First-principles data

crystal  space group  method  DFT-calculated bandgap of the chalcopyrite phase [eV]
Mg2NF  R-3m  the relaxation of a second structure type (r²SCAN)  1.59